trigonal CoNi2Si6 [P-3m1] (+1% biaxial strain in the (0001) plane) was studied in PET-OMat-S (machine-learned potential), where its E_strain equals 1.934 meV per atom and its average in-plane stress (σxx + σyy)/2 (tensile > 0) equals 2.377 GPa.

Zn2SSe [P3m1] (+3% uniaxial strain along [11-20]) was studied in MACE-MPA-0 (machine-learned potential), where its E_strain equals 4.465 meV per atom and its σ_uniaxial (tensile > 0) equals 2.146 GPa.

Within DFT-LDA, RbKS3 [Cmc21] (+3% uniaxial strain along [001], other dimensions held) is found to have an E_strain of 2.111 meV per atom and a σ_uniaxial (tensile > 0) of 0.827 GPa.

beta-lutetium pyrosilicate (+1% biaxial strain in the (010) plane) was studied in MACE-MPA-0 (machine-learned potential), where its E_strain equals 2.043 meV per atom and its average in-plane stress (σxx + σyy)/2 (tensile > 0) equals 2.561 GPa.

Within GGA-PBE, rhombohedral BaAg2Pb [R-3m] (-3% uniaxial strain along [0001]) (remark: doubtful) is found to have an E_strain of 2.924 meV per atom.

Within GGA-PBEsol, orthorhombic FeCoNi [Amm2] (-3% biaxial strain in the (001) plane) (remark: doubtful) is found to have an E_strain of 20.16 meV per atom.

cubic W6PtAl [Pm-3] (+0.5% biaxial strain in the (001) plane) was studied in PET-OMAD-S (machine-learned potential), where its E_strain equals 1.425 meV per atom and its average in-plane stress (σxx + σyy)/2 (tensile > 0) equals 2.952 GPa.

Li4Cl3Br [Cmmm] (-3% uniaxial strain along [100], other dimensions held) was studied in GGA-PBE, where its E_strain equals 3.974 meV per atom and its σ_uniaxial (tensile > 0) equals -2.021 GPa.

monoclinic ZnSnO3 (zinc metastannate) [P2/c] (-3% biaxial strain in the (001) plane) was studied in MACE-MPA-0+D3(BJ) (machine-learned potential), where its E_strain equals 15.60 meV per atom and its average in-plane stress (σxx + σyy)/2 (tensile > 0) equals -7.506 GPa.

Within PET-OMat-S (machine-learned potential), rhombohedral Bi2RuFeO6 [R3] (+3% biaxial strain in the (0001) plane, other dimensions held) is found to have an E_strain of 20.93 meV per atom and an average in-plane stress (σxx + σyy)/2 (tensile > 0) of 7.753 GPa.

Within PET-OMat-S (machine-learned potential), Ba2YTaO6 [Fm-3m] (+2% uniaxial strain along [110]) is found to have an E_strain of 3.584 meV per atom and a σ_uniaxial (tensile > 0) of 3.695 GPa.

orthorhombic Ta3NbO10 [Amm2] (+1.6% biaxial strain in the (001) plane, other dimensions held) was studied in SevenNet-l3i5 (machine-learned potential), where its E_strain equals 5.593 meV per atom and its average in-plane stress (σxx + σyy)/2 (tensile > 0) equals 3.084 GPa.

hexagonal ZrSi (zirconium monosilicide) [P63/mmc] (-1.6% biaxial strain in the (0001) plane) was studied in GGA-PBEsol, where its E_strain equals 4.426 meV per atom and its average in-plane stress (σxx + σyy)/2 (tensile > 0) equals -2.083 GPa.

t-selenium (+1% uniaxial strain along [11-20]) was studied in MACE-MPA-0+D3(BJ) (machine-learned potential), where its E_strain equals 0.112 meV per atom and its σ_uniaxial (tensile > 0) equals 0.130 GPa.

orthorhombic CoFeB [Ima2] (-0.8% biaxial strain in the (001) plane) was studied in MACE-MPA-0 (machine-learned potential), where its E_strain equals 1.735 meV per atom and its average in-plane stress (σxx + σyy)/2 (tensile > 0) equals -4.008 GPa.

Within PET-OMAD-S+D3(BJ) (machine-learned potential), monoclinic Li5AgCl6 [C2/m] (+2% biaxial strain in the (010) plane, other dimensions held) is found to have an E_strain of 3.882 meV per atom and an average in-plane stress (σxx + σyy)/2 (tensile > 0) of 1.829 GPa.

rhombohedral Ru2CoNiAl4 [R-3m] (+1.2% uniaxial strain along [0001]) was studied in PET-OMat-S (machine-learned potential), where its E_strain equals 1.603 meV per atom and its σ_uniaxial (tensile > 0) equals 3.322 GPa.

monoclinic InGaO3 [Cm] (-1.5% biaxial strain in the (100) plane) was studied in MACE-MPA-0 (machine-learned potential), where its E_strain equals 2.718 meV per atom and its average in-plane stress (σxx + σyy)/2 (tensile > 0) equals -2.255 GPa.

tetragonal NaLaMn2O6 [P4/mmm] (+1.6% uniaxial strain along [110]) was studied in MACE-MPA-0 (machine-learned potential) (remark: not the ground state), where its E_strain equals 1.961 meV per atom and its σ_uniaxial (tensile > 0) equals 3.391 GPa.

Within RPBE, rhombohedral Cd6HgTe7 [R3m] (+3% uniaxial strain along [0001], other dimensions held) is found to have an E_strain of 5.198 meV per atom and a σ_uniaxial (tensile > 0) of 1.461 GPa.

Cd8S3Te5 [P3m1] (-1% uniaxial strain along [0001]) was studied in Stillinger-Weber (force field), where its E_strain equals 0.699 meV per atom and its σ_uniaxial (tensile > 0) equals -0.735 GPa.

A nanosheet of Sn2SSe (+1.6% uniaxial strain in its plane, at right angles to a shortest lattice vector) was studied in PET-MAD-S 1.6 (machine-learned potential), where its E_strain equals 0.440 meV per atom and its 2D uniaxial stress σ (positive in tension) equals 0.284 N/m.

zincblende aluminum arsenide [F-43m] (+1.5% biaxial strain in the (001) plane) was studied in r²SCAN, where its E_strain equals 3.617 meV per atom and its average in-plane stress (σxx + σyy)/2 (tensile > 0) equals 1.713 GPa.

Within PET-OMat-S (machine-learned potential), alpha-quartz-type ferric phosphate [P3121] (-1.5% biaxial strain in the (11-20) plane) (remark: not the ground state) is found to have an E_strain of 1.137 meV per atom and an average in-plane stress (σxx + σyy)/2 (tensile > 0) of -0.827 GPa.